Computed values

We ran DFT-PBEsol on MnP-type NiSi (space group Pnma, orthorhombic) (+4.5% (001) biaxial strain) and found that its resistivity ρ at 300 K is 11.9 uOhm cm. In experiments on unstrained NiSi (Pnma), the resistivity is 20.2 μΩ cm (293 K).
We ran DFT-PBEsol on ScCuGe (space group P-62m) (remark: doubtful) and found that its resistivity ρ at 300 K is 32.1 uOhm cm.
We ran DFT-r2SCAN on the hafnium zirconium nitride Hf2Zr2N3 (space group I4/mmm, tetragonal) (same cell size and shape as Hf2Nb2N3) and found that its resistivity ρ at 300 K is 37.1 uOhm cm.
When intermetallic ScHfIrAg (space group F-43m, cubic) is calculated with DFT-PBEsol, the resistivity ρ at 300 K is 41.5 uOhm cm.
We ran DFT-r2SCAN on Mg3Y2Sc (space group P4/mmm) and found that its resistivity ρ at 300 K is 34.8 uOhm cm.
When the barium palladium germanide BaPdGe2 (space group R-3m, rhombohedral) is calculated with DFT-r2SCAN, the resistivity ρ at 300 K is 38.4 uOhm cm.
We ran DFT-r2SCAN on intermetallic PtAl4 (space group R-3m, rhombohedral) and found that its resistivity ρ at 300 K is 7.2 uOhm cm.
When the scandium rhodium indium silicide Sc3RhIn3Si2 (space group P-62m, hexagonal) is calculated with DFT-r2SCAN, the resistivity ρ at 300 K is 35.7 uOhm cm.
We ran DFT-PBEsol on Ti2Pd2Cu2InAl (space group P-4m2) and found that its resistivity ρ at 300 K is 44.3 uOhm cm.
When intermetallic VPtAl2 (space group P4/mmm, tetragonal) is calculated with DFT-PBEsol, the resistivity ρ at 300 K is 16.0 uOhm cm.
We ran DFT-r2SCAN on intermetallic Ti3TaIn2 (space group P-3m1, trigonal) and found that its resistivity ρ at 300 K is 49.7 uOhm cm.
We ran DFT-PBEsol on intermetallic Pt2MgGa (space group P4/mmm, tetragonal) (same cell size and shape as Pt2AgGa) and found that its resistivity ρ at 300 K is 5.4 uOhm cm.